Calculated properties

DFT-r2SCAN predicts that Mn₃Al₅ (space group P4/mmm, No. 123) has a net magnetic moment μ of 0.9 Bohr magnetons per atom.
DFT (LDA) gives the (100) surface plane of Np₂Rh₂In (space group P4/mbm, No. 127) (film 7.5 angstroms in thickness) a net magnetic moment μ of 1.4 Bohr magnetons per atom.
DFT-r2SCAN gives the (101̄0) surface plane of Hf₂Fe₃Sn (space group P6₃/mmc, No. 194) (film 4.4 angstroms in thickness) a net magnetic moment μ of 0.8 Bohr magnetons per atom.
DFT-HSE06 predicts that the (010) surface of monoclinic FeAsO4 (space group P21/c) (12.2 Å film) (remark: not the ground state) has a net magnetic moment μ of 0.8 Bohr magnetons per atom.
DFT-r2SCAN predicts that a thin film exposing the (100) face of SrIrNiSb₂ (thickness: approx. 11 Å, indexing: ordered cell, substitution: Co for outermost Ir) has a net magnetic moment μ of 0.1 Bohr magnetons per atom.
N12 predicts that the (110) surface of Li2UBr6 (space group C2/m) (11.3 Å film) has a net magnetic moment μ of 0.2 Bohr magnetons per atom.
DFT-HSE06 predicts that the (001) surface plane of NaFeGe₂O₆ (space group C2/c, No. 15) (film 10.5 angstroms in thickness) (remark: not the ground state) has a net magnetic moment μ of 0.5 Bohr magnetons per atom.
HISS predicts that the (111) surface plane of CrIr₃ (space group Pm3̄m, No. 221) (film 6.5 angstroms in thickness) (remark: doubtful) has a net magnetic moment μ of 0.5 Bohr magnetons per atom.
DFT-HSE06 gives Mn₂PdPtTe₈ (space group C2/m, No. 12) a net magnetic moment μ of 0.5 Bohr magnetons per atom.
DFT-HSE06 predicts that Cu₂CoGeO₅ (space group C2/m, No. 12) (remark: doubtful) has a net magnetic moment μ of 0.3 Bohr magnetons per atom.
DFT-PBEsol predicts that the (100) surface plane of Mn₃Fe (space group I4/mmm, No. 139) (film 5.2 angstroms in thickness) (remark: doubtful) has a net magnetic moment μ of 0.7 Bohr magnetons per atom.
HISS gives the (100) surface plane of KMoPO₅Cl (space group P4/nmm, No. 129) (film 12.9 angstroms in thickness) a net magnetic moment μ of 0.1 Bohr magnetons per atom.